We ran r2SCAN with HSE06 band edges on a substitutional sulfur impurity at the fluorine site in Mg2BO3F [#62] (remark: further charges may be stable) and found that its emission linewidth at 300 K for electron capture by the 0 charge state is 0.80 eV. We ran r2SCAN with HSE06 band edges on Ce on In's site in bixbyite In2O3 [Ia-3] (site 24d at 0.28 0 0.25) (remark: further charges may be stable) and found that its free-to-bound emission linewidth at 300 K (hole capture in charge state 0) is 0.52 eV.